First-principles data

Task: estimate the DFT (LDA) result for CaTe [R-3m].
Answer: mean electron effective mass 0.27 m_e

Task: estimate the DFT (r2SCAN) result for Li6PO5I [F-43m] (+3% biaxial strain in the (001) plane, other dimensions held).
Answer: mean electron effective mass 0.53 m_e

Q: What does DFT (r2SCAN) give for HgZn5STe3Se2 [Pm]?
A: The mean electron effective mass is 0.10 m_e.

Task: estimate the DFT (PBEsol) result for Ag3TiF7 [Cm].
Answer: mean electron effective mass 0.72 m_e

Task: estimate the rSCAN result for AgF2H [R-3m] (+2% biaxial strain in the (0001) plane, other dimensions held).
Answer: mean electron effective mass 0.57 m_e

Task: estimate the AK13 result for BaTiO3 [I4/m] (remark: doubtful).
Answer: mean electron effective mass 2.44 m_e
In experiments on BaTiO3 (phase not stated), the electron mass is 10 m_e (smallest effective mass, slightly oxygen-deficient).

Q: What does TASK give for BeHg3S4 [P-43m]?
A: The mean electron effective mass is 0.17 m_e.

Task: estimate the hybrid DFT (HSE06) result for MgCN2 [R-3m] (-3% uniaxial strain along [0001], other dimensions held).
Answer: mean electron effective mass 0.88 m_e

Task: estimate the mTASK result for ordered MgTe0.2Se0.8 [Immm] (+1% biaxial strain in the (100) plane).
Answer: mean electron effective mass 0.35 m_e

Q: What does rev-vdW-DF2 give for W3Se3S2Te [Cm]?
A: The mean electron effective mass is 0.59 m_e.

Q: What does TASK give for LaBi2O4Cl [P4/mmm] (+1% biaxial strain in the (001) plane)?
A: The mean electron effective mass is 0.34 m_e.

Task: estimate the DFT (PBEsol) result for CdTiN2 [P3m1].
Answer: mean electron effective mass 0.28 m_e